{"compound": "gaseous Pt(MeCp)Me3", "system": "name: trimethyl(methylcyclopentadienyl)platinum", "method": "binary-encounter-Bethe (BEB) theory on G0W0 levels//ωB97X-D3(BJ)", "remark": "not checked against measurements", "k_iz (Maxwellian, T_e = 2 eV) [m³/s]": 1.4e-15, "k_iz (Maxwellian, T_e = 3 eV) [m³/s]": 9.3e-15, "k_iz (Maxwellian, T_e = 5 eV) [m³/s]": 5.3e-14, "k_iz (Maxwellian, T_e = 10 eV) [m³/s]": 2.5e-13}
{"compound": "the reaction TaCp2(NH)* → TaCp(NH)* + (Cp)* on N-terminated ε-TaN(10-11)", "method": "harmonic transition-state theory on RPBE//rev-vdW-DF2", "remark": "the barrier may be far too high, as the path may not begin at the reactant's lowest pose; an earlier saddle may be higher", "log10 of the forward rate coefficient in s⁻¹ at 200 °C": 12.1, "log10 of the forward rate coefficient in s⁻¹ at 300 °C": 12.5, "log10 of the forward rate coefficient in s⁻¹ at 400 °C": 12.9, "log10 of the reverse reaction rate per site in s⁻¹ at unit coverages and 300 °C": 4.0}
{"compound": "amorphous In-Zn oxide (In:Zn = 5:1)", "system": "O atom (bonded to 4 In at 2.21 to 2.29 Å), defect-free, quenched sample 7", "method": "r²SCAN with semicore states", "remark": "such values missed their lab check; a learned potential made the glass", "¹⁷O C_Q [MHz]": 2.53}
{"compound": "h-BN", "space_group": "No. 194", "system": "N_B–O_N complex, at the measured lattice, charge 0, spin 1/2, about Cs symmetry, nucleus: B with 3 N at 1.43 to 1.44 Å, 2.43 Å from the atom with the most spin, mean of 2 alike", "method": "PBEsol on HSE06 geometries", "isotropic hyperfine parameter a for ¹¹B [MHz]": 12.6, "dipolar hyperfine coupling T of ¹¹B (A∥ = a_iso + 2T) [MHz]": 2.73, "C_Q(¹¹B) [MHz]": 3.34, "net unpaired spin inside the atomic Voronoi polyhedron [electrons]": 0.022}
{"compound": "wurtzite-phase Al0.67Sc0.33N(0001) layer between two molybdenum (110) contacts held at the same potential", "system": "8 cation planes thick, ordered alloy with zigzag chains of the rarer cation, bcc Mo strained to fit the film, single domain, with Ti in place of the metal of the electrode's first plane at its top interface, polarized toward the top interface", "method": "LDA on r²SCAN+rVV10 geometries", "remark": "the same calculation in HSE06 missed its lab check; an interface reacted", "electron barrier height for polarization directed away from the interface [eV]": 0.79, "conduction-band offset from the electrode Fermi level (P toward the interface) [eV]": 0.60, "E_F − E_V at the interface that the polarisation points away from [eV]": 1.97, "depth of the valence-band maximum below the electrode Fermi level (P toward the interface) [eV]": 2.16}
{"compound": "(101) surface of α-cristobalite SiO2 with 4.9 Q³ silanols/nm²", "system": "gain peak (mostly the C-H stretch of CH2 bonded to C and N) in the infrared difference spectrum (after less before, reacting groups only, field normal to the surface, 20 cm-1 line width) of the step O-H* + Hf(NEt2)4 → O-Hf(NEt2)3* + HNEt2, slab model with a cell area of 1.6 nm²", "method": "r²SCAN+rVV10", "remark": "not checked against measurements; the product may have lower forms", "gain in integrated IR intensity per cell, taken as that of one line of matching height [km/mol]": 74}
{"compound": "otherwise clean GaSb(110)", "system": "reaction PH3(g) + CH3* → PH2* + CH4(g) (exchange with a surface group; the molecule's H atom bonds to the surface group's C atom, and the rest of the molecule stays on the surface) at a surface Ga atom, a neighbouring Sb bears H, 1.58 nm² cell", "method": "r²SCAN+rVV10", "Bader charge on the reacting Ga atom in the transition state [e]": 0.58, "Bader charge on the reacting C atom in the transition state [e]": -0.45, "Bader charge on the reacting P atom in the transition state [e]": 0.80, "Bader charge on the reacting H atom in the transition state [e]": 0.21}
{"compound": "the reaction Rh(MeCp)(chd)* → Rh(MeCp)* + chd* on Rh(111) precovered with 7.6 CO per nm²", "system": "1.57 nm² cell, chd: 1,3-cyclohexadiene", "method": "rev-vdW-DF2", "remark": "this method missed its lab check on clean surfaces' barriers; the barrier may be too high, as the path starts above the reactants' lowest state; the clean surface's value is doubtful", "transition-state destabilisation relative to the clean surface, both energies referenced to the gas (positive = less stable) [eV]": -0.45}